DFT results

Q: What does DFT-r2SCAN give for BaLu2O4 (Cmcm)?
A: The largest principal value of the r2SCAN BTE lattice thermal conductivity tensor at 300 K is 10.08 W/m·K.

Q: What does DFT-r2SCAN give for ZnSmPO (#166)?
A: The lattice contribution to the thermal conductivity along a at 300 K (Boltzmann transport, r2SCAN functional) is 10.71 W/m·K, the BTE-calculated b-direction phonon thermal conductivity κ_ph at 300 K in r2SCAN is 10.71 W/m·K, the c-axis phonon thermal conductivity κ_ph at T = 300 K (Boltzmann transport equation, r²SCAN meta-GGA) is 5.81 W/m·K, the Λ at κ_cum/κ_L = 0.5 (r2SCAN phonon BTE, 300 K) is 75.8 nm, the mean κ_lat at 300 K with no phonon–isotope scattering (r2SCAN phonon BTE) is 9.39 W/m·K and the four-phonon contribution to the total scattering rate of heat-carrying phonons at 300 K (BTE, r2SCAN) is 6.7 %.